Formula  Symmetry  Functional  Result
Ni2MnTiO6  R3  r²SCAN+U  energy gain ΔE of the spin-spiral (SS) state vs. the lowest collinear state 0.0 meV per magnetic atom; spin rotation per unit length along the spiral propagation direction 0 ° per nm; departure from collinearity between the closest mutually rotated neighbouring moments in the spiral 0.00 degrees; fractional lowering of the spin-twist energy by competing exchange 0.00 %
Mg2 Pd1 Pt1  I4/mmm  r2SCAN  net spin moment 0.0 μB/atom